Calculated properties

Calculations on InScO3 (P63/mmc) with LDA yield a density of 5.547 g/cm³, a mean distance to the nearest neighbour of 2.064 Å, a lattice constant a of 3.404 Å, a lattice constant c of 12.40 Å and a mean distance from the Sc site to its 5 nearest neighbours of 2.015 Å.

With PBE+D3(BJ), we obtain for HfPtS2Se2 (P2/m, #10) a density of 7.948 g/cm³, a mean distance to the nearest neighbour of 2.491 Å, a lattice constant a of 5.724 Å, a lattice constant b of 3.649 Å, a lattice constant c of 5.959 Å and a β of the conventional cell of 91.07 °.

When NbO2 (I41/a) is measured, the density is 5.9 g/cm³ (X-ray). With LDA, we obtain for niobium dioxide (I41/amd, #141) a density of 6.152 g/cm³, a mean distance to the nearest neighbour of 1.980 Å, a lattice constant a of 3.959 Å, a lattice constant c of 8.604 Å and a shortest distance from Nb to another atom of 1.980 Å.

Calculations on CsMoF3 (Pm-3m, #221) with PBEsol yield a density of 6.048 g/cm³, a mean distance to the nearest neighbour of 2.318 Å, a lattice constant a of 4.282 Å and a mean distance from the Mo site to its 6 nearest neighbours of 2.141 Å.

Calculations on MnPtNi6 (Fm-3m, #225) (+1.5% uniaxial strain along [001]) with PBEsol yield a density of 11.01 g/cm³, a mean distance to the nearest neighbour of 2.506 Å, a shortest distance from Ni to its first shell of neighbours of 2.506 Å, a longest distance from Ni to its first shell of neighbours of 2.532 Å and a mean transverse strain of -0.534 %.

Calculations on Fe2CoNi9 (Cmmm, #65) with PBEsol yield a density of 9.171 g/cm³, a mean distance to the nearest neighbour of 2.454 Å, a lattice constant a of 4.931 Å, a lattice constant b of 14.76 Å, a lattice constant c of 3.477 Å and a mean distance from the Co site to its 12 nearest neighbours of 2.456 Å.

Calculations on In3TlSb2Bi2 (Cm) with PBEsol yield a density of 6.824 g/cm³, a mean distance to the nearest neighbour of 2.855 Å, a lattice constant a of 15.58 Å, a lattice constant b of 4.705 Å, a lattice constant c of 8.158 Å and a β of the conventional cell of 100.0 °.

Calculations on NbV (Pm-3m, #221) with PBEsol yield a density of 7.800 g/cm³, a mean distance to the nearest neighbour of 2.709 Å, a lattice constant a of 3.129 Å and a mean distance from the V site to its 8 nearest neighbours of 2.709 Å.

Experimentally, CoSi2 (cubic, Fm-3m) has a density of 4.9 g/cm³ (298 K). With PBE, we obtain for cobalt disilicide (I4/mmm, #139) a density of 5.294 g/cm³, a mean distance to the nearest neighbour of 2.338 Å, a lattice constant a of 3.202 Å, a lattice constant c of 7.041 Å and a shortest distance from Co to another atom of 2.356 Å.

With rev-vdW-DF2, we obtain for ScBN2 (Cm, #8) a density of 3.636 g/cm³, a mean distance to the nearest neighbour of 1.712 Å, a lattice constant a of 14.50 Å, a lattice constant b of 2.877 Å, a lattice constant c of 5.744 Å and a β of the conventional cell of 106.6 °.

Calculations on Pb3HfNb2O9 (Cmmm, #65) with PBEsol yield a density of 9.339 g/cm³, a mean distance to the nearest neighbour of 2.181 Å, a lattice constant a of 5.787 Å, a lattice constant b of 17.12 Å, a lattice constant c of 4.056 Å and a mean distance from the Nb site to its 6 nearest neighbours of 2.019 Å.

Calculations on GeSb2S4 (I-4m2, #119) with r²SCAN+rVV10 yield a density of 4.636 g/cm³, a mean distance to the nearest neighbour of 2.691 Å, a lattice constant a of 5.439 Å, a lattice constant c of 10.76 Å and a shortest distance from Ge to another atom of 2.669 Å.

Calculations on WNb5 (P2/m, #10) with PBEsol yield a density of 10.50 g/cm³, a mean distance to the nearest neighbour of 2.787 Å, a lattice constant a of 2.808 Å, a lattice constant b of 4.575 Å, a lattice constant c of 7.982 Å and a β of the conventional cell of 90.10 °.

With PBE, we obtain for TiNbAl6 (P4/mmm, #123) a density of 3.936 g/cm³, a mean distance to the nearest neighbour of 2.718 Å, a lattice constant a of 3.844 Å, a lattice constant c of 8.641 Å and a mean distance from the Nb site to its 12 nearest neighbours of 2.841 Å.

Experiment gives Pt3HgO6 (phase not stated) a density of 12.33 g/cm³ (pycnometry). With r2SCAN, we obtain for Pt3HgO6 (Cmmm) a density of 12.16 g/cm³, a mean distance to the nearest neighbour of 2.043 Å, a lattice constant a of 7.304 Å, a lattice constant b of 10.38 Å, a lattice constant c of 3.174 Å and a mean distance from the Hg site to its 8 nearest neighbours of 2.465 Å.

Calculations on ordered SnS0.5Se0.5 (Amm2, #38) with rVV10 yield a density of 5.394 g/cm³, a mean distance to the nearest neighbour of 2.694 Å, a lattice constant a of 4.266 Å, a lattice constant b of 4.244 Å, a lattice constant c of 11.85 Å and a mean distance from the Sn site to its 5 nearest neighbours of 2.952 Å.

Calculations on Al4AsP3 (P-43m) with PBEsol yield a density of 2.724 g/cm³, a mean distance to the nearest neighbour of 2.383 Å, a lattice constant a of 5.519 Å and a mean distance from the P site to its 4 nearest neighbours of 2.377 Å.

With PBEsol, we obtain for Fe2RuGa (Fm-3m, #225) a density of 9.481 g/cm³, a mean distance to the nearest neighbour of 2.523 Å, a lattice constant a of 5.828 Å and a mean distance from the Ru site to its 8 nearest neighbours of 2.523 Å.

Calculations on ordered Ti0.25Hf0.75O2 (C2/m, #12) with PBE yield a density of 8.082 g/cm³, a mean distance to the nearest neighbour of 2.028 Å, a lattice constant a of 9.591 Å, a lattice constant b of 6.333 Å, a lattice constant c of 4.812 Å and a β of the conventional cell of 90.08 °.

Calculations on RbAgI2 (P-3m1, #164) with PBEsol yield a density of 5.237 g/cm³, a mean distance to the nearest neighbour of 3.176 Å, a lattice constant a of 4.523 Å, a lattice constant c of 8.003 Å and a mean distance from the I site to its 3 nearest neighbours of 3.044 Å.

Calculations on YScBN3 (Imm2, #44) with PBEsol yield a density of 4.456 g/cm³, a mean distance to the nearest neighbour of 1.919 Å, a lattice constant a of 3.120 Å, a lattice constant b of 3.758 Å, a lattice constant c of 11.87 Å and a mean distance from the B site to its 6 nearest neighbours of 2.107 Å.

Calculations on AlBNSb (P3m1, #156) with rev-vdW-DF2 yield a density of 4.530 g/cm³, a mean distance to the nearest neighbour of 2.191 Å, a lattice constant a of 2.778 Å, a lattice constant c of 9.520 Å and a mean distance from the Sb site to its 9 nearest neighbours of 2.895 Å.

Calculations on AuCuCd4Sn4 (C2) with PBE yield a density of 8.134 g/cm³, a mean distance to the nearest neighbour of 2.758 Å, a lattice constant a of 6.363 Å, a lattice constant b of 11.94 Å, a lattice constant c of 6.371 Å and a β of the conventional cell of 91.41 °.

With PBE, we obtain for TiWAl6 (C2/m, #12) a density of 5.300 g/cm³, a mean distance to the nearest neighbour of 2.697 Å, a lattice constant a of 9.277 Å, a lattice constant b of 3.801 Å, a lattice constant c of 7.674 Å and a β of the conventional cell of 114.3 °.

Experiment gives TaFe2 (P63/mmc) a = 4.816, c = 7.868 Å (C14). Calculations on TaFe2 (P63/mmc) with PBE yield a density of 12.40 g/cm³, a mean distance to the nearest neighbour of 2.526 Å, a lattice constant a of 4.799 Å, a lattice constant c of 7.856 Å and a mean distance from the Ta site to its 16 nearest neighbours of 2.846 Å.

Calculations on CdZnO2 (P3m1) with PBE yield a density of 5.947 g/cm³, a mean distance to the nearest neighbour of 2.070 Å, a lattice constant a of 3.448 Å, a lattice constant c of 11.38 Å and a mean distance from the Cd site to its 4 nearest neighbours of 2.199 Å.

With PBEsol, we obtain for Ce2RuInO6 (P4/mmm, #123) (remark: doubtful) a density of 7.701 g/cm³, a mean distance to the nearest neighbour of 2.135 Å, a lattice constant a of 5.680 Å, a lattice constant c of 3.957 Å and a mean distance from the In site to its 6 nearest neighbours of 2.034 Å.

Calculations on Ta2VC3 (P-6) with PBEsol yield a density of 11.33 g/cm³, a mean distance to the nearest neighbour of 2.099 Å, a lattice constant a of 5.068 Å, a lattice constant c of 2.957 Å and a mean distance from the C site to its 5 nearest neighbours of 2.123 Å.

Calculations on Nb2O3Se (P3m1, #156) with PBE+D3(BJ) yield a density of 6.135 g/cm³, a mean distance to the nearest neighbour of 2.167 Å, a lattice constant a of 3.059 Å, a lattice constant c of 10.45 Å and a mean distance from the O site to its 3 nearest neighbours of 2.092 Å.

When Cs2LiLuCl6 (Fm-3m) is measured, a = 10.409 Å (elpasolite). With PBE, we obtain for elpasolite Cs2LiLuCl6 a density of 3.763 g/cm³, a mean distance to the nearest neighbour of 2.825 Å, a lattice constant a of 10.53 Å and a mean distance from the Lu site to its 6 nearest neighbours of 2.591 Å.

Calculations on ordered Sr0.5Ca0.5NbO3 (P4/mmm, #123) with PBE yield a density of 5.153 g/cm³, a mean distance to the nearest neighbour of 2.181 Å, a lattice constant a of 4.041 Å, a lattice constant c of 8.081 Å and a mean distance from the Nb site to its 6 nearest neighbours of 2.020 Å.

When unstrained LaAlO3 (perovskite, R-3c) is measured, the density is 6.532 g/cm³ (from unit-cell volume). With LDA, we obtain for cubic LAO (+1.6% biaxial strain in the (001) plane) a density of 6.627 g/cm³, a mean distance to the nearest neighbour of 2.032 Å, a shortest distance from La to its first shell of neighbours of 2.655 Å, a longest distance from La to its first shell of neighbours of 2.690 Å and a strain normal to the (001) plane of -1.105 %.